DFT results

Crystal  Symmetry  Functional  Result  experiment
As1 B2 P1  Pna2₁, No. 33  r2SCAN  density 4.19 g/cc; E_coh 4.92 eV/atom  -
Ca1 La2 S4  I4̄2d, No. 122  r2SCAN  density 4.49 g/cc; formation energy ΔE_cp relative to the most competing phases 14 meV per atom; E_coh 5.59 eV/atom  Ca1 La2 S4 (I-43d): density = 4.61 g/cm³
2H-VSe2  P63/mmc  rev-vdW-DF2  density 5.76 g/cc; formation energy ΔE_cp relative to the most competing phases -51 meV per atom; Fermi-level density of states 0.34 per eV per atom  -
Ag2 Mg1 S4 Si1  I4̄, No. 82  r2SCAN  density 3.80 g/cc; formation energy ΔE_cp relative to the most competing phases 5 meV per atom; E_coh 3.77 eV/atom  -
Hf1 N3 Ta1  Pnma, No. 62  r2SCAN  density 12.74 g/cc; formation energy ΔE_cp relative to the most competing phases 87 meV per atom; E_coh 7.20 eV/atom; Fermi-level density of states 0.07 per eV per atom  -
I5 Na1 Sn2  Cmcm, No. 63  r2SCAN  density 4.16 g/cc; formation energy ΔE_cp relative to the most competing phases 39 meV per atom; E_coh 2.47 eV/atom  -
B1 N3 Zn3  P6₃/mmc, No. 194  r2SCAN  density 5.08 g/cc; formation energy ΔE_cp relative to the most competing phases 77 meV per atom; E_coh 3.91 eV/atom  -
C3 Sc3 Y1  P2₁3, No. 198  r2SCAN+rVV10  density 4.29 g/cc; formation energy ΔE_cp relative to the most competing phases 45 meV per atom; E_coh 6.30 eV/atom  -
As17 Co4 Zr16  P3̄m1, No. 164  r2SCAN  density 6.92 g/cc; formation energy ΔE_cp relative to the most competing phases 52 meV per atom; E_coh 5.40 eV/atom; Fermi-level density of states 0.26 per eV per atom  -
Ag1 F4 Li1  Cmc2₁, No. 36  r2SCAN+rVV10  density 4.45 g/cc; formation energy ΔE_cp relative to the most competing phases 51 meV per atom; E_coh 3.23 eV/atom  -
B2 Rh2 Ta1  P3₁21, No. 152  r2SCAN  density 11.07 g/cc; formation energy ΔE_cp relative to the most competing phases 282 meV per atom; E_coh 6.58 eV/atom; Fermi-level density of states 0.45 per eV per atom  -
CaNi4As2  P42/mnm  r2SCAN  density 7.24 g/cc; formation energy ΔE_cp relative to the most competing phases 16 meV per atom; E_coh 4.30 eV/atom; Fermi-level density of states 0.70 per eV per atom  -
Cs1 Ir12 Sc4 Sn2 Zn2  I4/mmm, No. 139  r2SCAN  density 13.00 g/cc; formation energy ΔE_cp relative to the most competing phases 98 meV per atom; E_coh 5.84 eV/atom; Fermi-level density of states 0.58 per eV per atom  -
Al1 Be3 Cu1 O5  R3̄m, No. 166  r2SCAN+U  density 4.10 g/cc; formation energy ΔE_cp relative to the most competing phases 5 meV per atom  -
O1 Rb1 Sc2 Te2  P4/mmm, No. 123  r2SCAN  density 4.65 g/cc; formation energy ΔE_cp relative to the most competing phases 23 meV per atom; E_coh 4.72 eV/atom; Fermi-level density of states 0.42 per eV per atom  -
B2 Cu2 O5  P1̄, No. 2  r2SCAN+U+rVV10  density 4.39 g/cc; formation energy ΔE_cp relative to the most competing phases 90 meV per atom  -